First-principles data

wurtzite Al0.75Sc0.25N with Ga on 16.7% of the cation sites, (0001) film at +2% biaxial strain, one quasi-random Al28Sc12Ga8N48 cell by r2SCAN (remark: not checked against measurements) => low-frequency dielectric constant for E ⊥ c, clamped cell 9.76, ε33^S (static) 13.28
amorphous TiO2 with 4.1 OH per nm², tris(acetylacetonato)ruthenium adsorbed, 1.46 nm² cell by transition-state theory on r2SCAN+rVV10 (remark: not checked against measurements; a lower, reacted state exists; one patch of a glass that a learned potential made) => molecular desorption activation energy from the local Arrhenius slope at 250 °C 1.41 eV, log10(A_des / s⁻¹) for molecular desorption at 250 °C 20.5, log10(k_des/s⁻¹) for molecular desorption at 150 °C 3.7, log10(k_des/s⁻¹) for molecular desorption at 250 °C 6.9, log10(k_des/s⁻¹) for molecular desorption at 350 °C 9.1, log10(k_des/s⁻¹) for molecular desorption at 450 °C 10.6